First-principles data

Compound; Symmetry; Theory; Longest Sb–neighbour distance in the first coordination sphere [angstrom]
NaSbO3 (sodium antimonate); Cmcm, orthorhombic; DFT-r2SCAN; 1.981